Simulation summary

With r²SCAN+rVV10, we obtain for the reaction O-H* + Hf(MeCp)2Me(OMe) → O-Hf(MeCp)2Me* + MeOH (Hf(MeCp)2Me(OMe) = methoxo(methyl)bis(methylcyclopentadienyl)hafnium) at a full inhibitor layer of butylphosphonic acid (bound by BuPO3H2 + OH* → PC4H10O3* + H2O; 3.4 per nm²), less one molecule per cell, on amorphous SiO2 with 4.1 OH per nm² (1.45 nm² cell) (remark: not checked against measurements; a spectator ligand has slipped on or left its metal; from a constrained structure, not a true saddle; one patch of a glass that a learned potential made; the slab has a lower form) a saddle-point energy relative to the isolated reactants of 0.54 eV, a reaction barrier from the adsorbed state of 1.39 eV and a change in transition-state energy on inhibition, inhibited minus uninhibited, most favourable site on each surface of 1.35 eV.